DFT (PBEsol) predicts that orthorhombic InSc4N5 (Immm) (+0.75% biaxial strain in the (100) plane) has a longest distance from N to its first shell of neighbours of 2.326 Å and a strain normal to the (100) plane of -0.363 %. DFT (PBEsol) predicts that monoclinic Ga5InN6 (Cm) (+3% biaxial strain in the (001) plane) has a longest distance from N to its first shell of neighbours of 2.147 Å and a strain normal to the (001) plane of -2.378 %. DFT-LDA predicts that monoclinic AlB3N3P (Cm) (-0.5% uniaxial strain along [001]) has a longest distance from N to its first shell of neighbours of 1.617 Å and a mean transverse strain of 0.076 %. DFT (PBE) predicts that monoclinic InSc5N6 (C2/m) (+0.8% biaxial strain in the (001) plane) has a longest distance from N to its first shell of neighbours of 2.350 Å and a strain normal to the (001) plane of -0.524 %.